DFT results

Within r2SCAN+rVV10, the reaction [C6H6N]* + MoCl5 → Cl* + [C6H6N]MoCl4 at a full inhibitor layer of aniline (bound by aniline + OH* → C6H6N* + H2O; 4.2 per nm²), less one molecule per cell, on Cu native-oxide surrogate, Cu₂O(100) with 5.6 bridging OH per square nanometer (slab cell with a surface area of 1.43 nm²) (remark: not checked against measurements; a structure isn't fully relaxed; from a constrained structure, not a true saddle; the adsorbed precursor is ionized, so this holds only at about one per cell) is found to have an activation barrier (from the adsorbed state) of 1.68 eV. Within r2SCAN+rVV10, the reaction F* + Hf(NMe2)4 → NMe2* + HfF(NMe2)3 (Hf(NMe2)4 = tetrakis(dimethylamido)hafnium) on a-Si₃N₄ with 4.3 F/nm² and 4.3 NH/nm² (slab cell with a surface area of 1.16 nm²) (remark: this method missed its lab check on barriers; its edge-sharing tetrahedra may be unusually reactive; one patch of a glass that a learned potential made; the slab has a lower form) is found to have an activation barrier (from the adsorbed state) of 1.04 eV and a transition-state energy (relative to the separated reactants) of -0.35 eV. Within ωB97M-V//r2SCAN+rVV10, the reaction Si2H6(g) + H* → SiH3* + SiH4(g) (exchange with a surface group; the molecule's Si atom gives one of its own H atoms to the leaving group, and takes the surface's) at a surface Si atom on H-passivated Si(111) (lateral cell area of 1.15 nm²) (remark: not checked against measurements; a higher saddle may lie on the way) is found to have an activation barrier (from the adsorbed state) of 1.73 eV, a transition-state energy (relative to the separated reactants) of 1.46 eV, a reverse barrier (from the adsorbed products) of 1.98 eV and an overall barrier (largest rise from any state to a later one, desorption included) of 1.73 eV. Within RPBE//r2SCAN+rVV10, the reaction Si2H6(g) → SiH3* + SiH3* (dissociative adsorption; SiH3 goes to the Si atom and SiH3 to the Ga atom) at the two atoms of one dimer (bare Si and bare Ga) on H-terminated Si(001)-(2×1) except at the reaction site (lateral cell area of 2.36 nm²) (remark: r2SCAN+rVV10 missed its lab check on barriers) is found to have an activation barrier (from the adsorbed state) of 0.60 eV, a transition-state energy (relative to the separated reactants) of 0.73 eV, a reverse barrier of 1.51 eV and an overall barrier (largest rise from any state to a later one) of 0.73 eV.